Computed values

| Crystal | Space group | System | Functional | Remark | Result |
|---|---|---|---|---|---|
| gallium zinc oxide (amorphous, 1 Ga per 5 Zn) | - | O atom (bonded to 4 Zn; 3.32 Å from the defect) at interstitial H (charge -1; as a hydroxyl; nearest metals Zn at 2.3 Å, Zn at 2.3 Å, Zn at 2.4 Å, Zn at 2.6 Å and Zn at 2.9 Å) | r2SCAN meta-GGA | such values missed their lab check; a learned potential made the glass; it may ionize in a larger cell; metals trap two of the electrons, and in HSE06 such forms are almost never as stable as charge +1; includes a lasting rearrangement of the glass | quadrupole coupling C_Q of ¹⁷O 1.79 MHz; field-gradient asymmetry η 0.49 |
| gas-phase ligand exchange between WH(O)2Cl and AlH3 to form WH2(O)2 and AlH2Cl | - | - | PBE0-D3(BJ)//ωB97X-D3(BJ) | not checked against measurements | reaction enthalpy at 298 K -8.8 kJ/mol |
| Sn_Al at the Σ3 (111)[1-10] STGB in CsCl-type RhAl | - | areal solute density 1/0.61 nm⁻² | DFT (PBEsol) | not checked against measurements; the fracture surfaces are metastable | Rice-Wang change in the work of separation per solute atom (negative if embrittling) (solute at its most stable site on either fracture surface) -2.00 eV |
| clean In0.5Ga0.5As(110) | - | etch step *AsH + HCl(g) → Cl (on 1 In) + *AsH-H (HCl splitting its H-Cl bond; once the site has reacted with 1 HCl), in-plane cell area of 1.46 nm² | r2SCAN+rVV10 | the alloy is an ordered stand-in; charges from the smooth valence density | total Bader charge of the atoms that came from the gas (at the transition state) -0.46 e; total Bader charge of the atoms that came from the gas (with the products adsorbed) -0.85 e |
| gas-phase ligand exchange between SiCl(CH3)3 and GeH4 to form SiH(CH3)3 and GeH3Cl | - | - | ωB97X-D3(BJ) | - | activation entropy at 298 K and 1 bar (from separated reactants, singlet path) -135.9 J/(mol K); zero-point contribution to the activation enthalpy (from separated reactants, singlet path) 6.3 kJ/mol |
| gallium zinc oxide (amorphous, 1 Ga per 1 Zn) | - | Ga atom (bonded to 4 O at 1.77 to 1.90 Å), pristine structure from quench run 4 | r2SCAN with semicore states | such values missed their lab check; a learned potential made the glass | quadrupole coupling C_Q of ⁷¹Ga -28.8 MHz |
| aqueous [In(C6H5N3)2(H2O)4]³⁺ | - | octahedral, singlet, ligand bound by 2 ring N, protonated at ring N ×2; ligand, in any protonation state: benzotriazole | B3LYP-D4/C-PCM with no outer waters | - | O-H bond length of the most positive H 0.974 Å; zero-point energy 836.4 kJ/mol; coordination number of In 6 |
| InGaZnO4 | P2/m | Zn_Ga-V_Ga, no cation disorder, net spin moment 3 μB in charge state +1 and 2 μB in charge state 0, charge state +1 being a metastable configuration | r2SCAN meta-GGA | the same atoms are lower as another defect; one charge would lose its carrier to a band; such energies were too low in their lab check | vertical emission energy if radiative (electron capture at charge +1) 1.42 eV; vertical photoionization energy (hole release from charge +1) 0.37 eV |
| In2O3 in the amorphous state | - | In atom (bonded to 5 O at 2.05 to 2.21 Å), pristine structure from quench run 5 | LAK on r2SCAN geometries | such values missed their lab check, which had only other elements; a learned potential made the glass; the sign means little, as η is near 1 | quadrupole coupling C_Q of ¹¹⁵In 293 MHz |
| cyclic CH2CH2CH2CH2CH adsorbed on Al-terminated Ni2Al3(10-11) | - | - | RPBE//rev-vdW-DF2 | the same calculation in rev-vdW-DF2 missed its lab check | formation energy (against CH4(g) and H2(g)) 4.39 eV |
| second transition state in the aqueous oxidation of the Si-Si bond of Si(SiH3)(SnH3)(OH)-SiH3 (a cluster model of SiGeSn) by H2O2 | - | 3 further explicit waters, etchant at 1 mol/L, multistep oxidation; at this point: Si-O forms, Si-Si breaks, O-O breaks and 2 H transfers | B3LYP-D4/C-PCM | - | Si-Si distance (bond to the leaving group) 2.442 Å; magnitude of the imaginary frequency 483 cm-1 |
| SiO2 on Si0.5Ge0.5(001) strained to Si | - | Si atom (bonded to 3 O at 1.62 to 1.66 Å and 1 Si at 2.47 Å; 1.3 Å from the defect's centre; 5.6 Å into the amorphous SiO2 from the interface) at an O vacancy (charge 0; 5.6 Å into the amorphous SiO2 from the interface) in a stack | PBEsol ΔSCF on HSE06 geometries | atoms' shifts narrowly missed their lab check; one small model of the interface; the alloy is an ordered stand-in; a final state kept from drawing electrons into an empty level; the frozen core made Si's shifts 12% too large in test molecules; includes this model's interface dipole | core-level Si 2p binding-energy shift (relative to the mean line inside the Si0.5Ge0.5 without the defect) 3.52 eV; initial-state part of the Si 2p shift (relative to the mean line inside the Si0.5Ge0.5 without the defect) 1.54 eV; final-state (screening) part of the Si 2p shift (relative to the mean line inside the Si0.5Ge0.5 without the defect) 1.98 eV |
| hydroxylated monoclinic-phase HfO2 (-111), OH site density 2.3 per nm² terminal plus 2.3 per nm² bridging | - | reaction O-H* + WF6 → O-WF5* + HF (first ligand exchange), surface supercell of 1.31 nm² | HSE06-D3(BJ)//r2SCAN+rVV10 | not checked against measurements; a surface atom is also pulled from its site; other bonds change too | reaction energy (from the separated reactants to the separated products) -2.30 eV |
| β-Ga2O3 | - | Be_Ga-Hf_Ga, charge +1, spin 1/2, on the Ga site with 4 O at a mean 1.84 Å and the Ga site with 6 O at a mean 2.00 Å, about C1 symmetry, nucleus: Be with 4 O at 1.60 to 1.87 Å, part of the defect, 1.87 Å from the atom with the most spin | HSE06 hybrid DFT | - | isotropic ⁹Be hyperfine coupling a 2.75 MHz; axial ⁹Be hyperfine coupling b (A∥ = a + 2b) -1.19 MHz; quadrupole coupling eQVzz/h of ⁹Be 1.00 MHz; field-gradient asymmetry η 0.41; net spin on the atom (in its Voronoi cell) -0.006 electrons; net s spin on the atom (in its PAW sphere) -0.002 electrons |
| W(110), with half a layer of O in threefold hollows (2×1) | - | band of the antisymmetric deformation of CH3 bonded to N (mixed with the umbrella of CH3 bonded to N; 4 modes per cell) at the reacting site after the step SiMe3(NMe2) → SiMe3* + NMe2*, 1.1 nm² cell | r2SCAN+rVV10 | not checked against measurements; the product may have lower forms | infrared intensity (per cell, field normal to the surface) 0.7 km/mol |
| monoclinic ZrO2 | P21/c | Fe on Zr's site, net spin 5 μB at charge -1 and 4 μB at charge -2 | HISS | the carrier changes its orbital on the way; the host also self-traps holes; such barriers missed their lab check, and real ones can be far lower | classical capture barrier from the configuration-coordinate curves (hole capture at charge -2) 1.92 eV; Marcus capture barrier (hole capture at charge -2) 1.71 eV |
| bare Au(111) | - | ordered monolayer of the phosphonic acid C6H7O3P (R-PO(OH)2 → RPO3* + H2, R = phenyl), 3.92 molecules per nm², 2 per cell | rev-vdW-DF2 | without the herringbone reconstruction | mean number of bonds to the surface 3 per molecule; mean bond length from the molecule's O to the surface's Au 2.14 Å |
| O vacancy near the interface of SiO2 on the polar faces of GaN | - | 3.0 Å into the amorphous SiO2 from interface 1, the Ga face, (0001), of GaN against SiO2, total charge 0, reaction: Si-Si + H2O → Si-OH + H-Si | r2SCAN + harmonic transition-state theory | one path at one site in one model; may include a change elsewhere in the stack; only H's modes are counted; no tunnelling; not checked against measurements | kinetic isotope effect on the forward rate, hydrogen over deuterium (at 125 °C) 4.1; kinetic isotope effect on the forward rate, hydrogen over deuterium (at 400 °C) 2.4; kinetic isotope effect on the reverse rate, hydrogen over deuterium (at 125 °C) 2.4; kinetic isotope effect on the reverse rate, hydrogen over deuterium (at 400 °C) 1.8 |
| wurtzite ZnO | P63mc | Ga on Zn's site next to a vacancy of O, net spin 1 μB at charge +2 and 0 μB at charge +1 | DD-r2SCAN | one charge is never the lowest (negative U); the pair isn't bound at some charges | mass-weighted displacement ΔQ between the charge states (+2/+1) 5.95 amu^½ Å; largest displacement of an atom between the charge states (+2/+1) 0.41 Å |
| O at an interstitial site near the interface between HfO2/SiO2 and strained Si0.5Ge0.5(001) (in-plane lattice parameter of Si) | - | a-SiO2 region, 0.8 Å from interface 1 (top face of Si0.5Ge0.5(001) facing SiO2), 2×Si at q = 0, 2×Si at q = -2 | HSE06 hybrid DFT | one site in one model; includes a wider rearrangement of the stack; its rebonding leaves an atom further out short of a bond; not converged with the cell's size; its depth differs with its charge; this method missed its lab check | effective correlation energy U (charge -1) 0.19 eV |
| Mo | Im-3m | Ru-N pair (Ru on Mo's site and interstitial N), 108-site supercell | r2SCAN meta-GGA | - | Ru-N distance (in the most stable configuration found) 1.93 Å |
| reaction Sc(Me-amd)Cp2* → Sc(CH3NC(CH3)NCH2)Cp2* + H* on Al/Sc-terminated Al3Sc(111) precovered with 2.0 (Cp) per nm² | - | 2.03 nm² cell, Me-amd: N,N'-dimethylacetamidinate | harmonic transition-state theory on optB88-vdW//rev-vdW-DF2 | the same calculation in rev-vdW-DF2 missed its lab check on clean surfaces' barriers; any barrier to entering the layer is left out; may be too fast, as any rise to the separated fragments isn't counted | log10 of the reaction probability per collision from the gas (300 °C, if the layer doesn't block it) -4.5 |
| 4H-SiC(0001) with a single hydrogen atom chemisorbed on each first-layer Si atom | - | etch step (*C)3Si• + NF3(g) → (*C)3SiF + NF2(g) (the dangling bond taking F from NF3), in-plane cell area of 0.98 nm² | transition-state theory on HSE06-D3(BJ)//r2SCAN+rVV10 | this method missed its lab check on barriers; on the hexagonally stacked one of this polytype's two terraces; semilocal DFT tends to lower or remove radicals' barriers | log10 of the rate of crossing the barrier in s⁻¹ (from the gas at 1 Torr, per free site, 25 °C) 0.7; log10 of the rate of crossing the barrier in s⁻¹ (from the gas at 1 Torr, per free site, 250 °C) 1.7; log10 of the rate of crossing the barrier in s⁻¹ (from the gas at 1 Torr, per free site, 600 °C) 2.4; log10 of the rate constant of crossing the barrier in s⁻¹ (from the adsorbed state, 25 °C) 9.1 |
| α-TeO2 | P41212 | Ca_Te | DD-RSH-CAM | - | distance from the Ca atom to its nearest neighbour, O (charge 0) 2.24 Å; displacement of the Ca atom from the lattice site (charge 0) 0.48 Å; distance from the Ca atom to its nearest neighbour, O (charge -2) 2.22 Å; displacement of the Ca atom from the lattice site (charge -2) 0.37 Å |